## α-AlF₃(11-20), reaction Al* + 3 F* + 2 Zn(C2H5)2(g) → Al vacancy + AlF(C2H5)2(g) + 2 ZnF(C2H5)(g) at a top Al atom (originally bonded to 5 F), 1.39 nm² surface cell
ωB97M-V//r2SCAN+rVV10 results
remark: r2SCAN+rVV10 missed its lab check on which materials etch
overall reaction energy, normalized per atom removed: 5.41 eV

## CdF₂ bulk [Fm-3m], etch reaction CdF2(s) + 2 C2H6(g) → Cd(C2H5)2(g) + 2 HF(g)
RPBE//r2SCAN+rVV10 results
remark: only r2SCAN+rVV10 has a lab check's verdict
overall reaction energy, normalized per atom removed: 3.20 eV